[r2SCAN+U] BaBi₂O₄ (C2/c): net magnetic moment μ = 0.0 Bohr magnetons per atom